* Zr8Sn (I4/mmm), (110) surface, 20.4 Å film: r²SCAN average DOS within approximately ±0.2 eV of the Fermi level 1.355 states/eV per atom
* triclinic SrAuZn11 intermetallic (P-1), neutral Zn vacancy (V_Zn) (next to 10 Zn), relative to the pure elements, supercell of 26 atoms: PET-OMat-S (machine-learned potential) E_f 0.46 eV
* D03 Mg3Tb: v2-sregTM max. atomic spin moment ms 5.666 μ_B
* rhombohedral zirconium molybdenum nitride Zr3Mo3N4 (R32), neutral interstitial N (N_i), 40 atoms per supercell: r²SCAN maximum host-atom displacement 0.157 Å